Calculated properties

Crystal & Symmetry & Case & Method & DOS near E_F (about ±0.4 eV) [states/eV per atom] \\
\hline
NiCoSi4 & R-3m & point defect Ni_Co⁰, 24-atom cell & PBE & 0.171 \\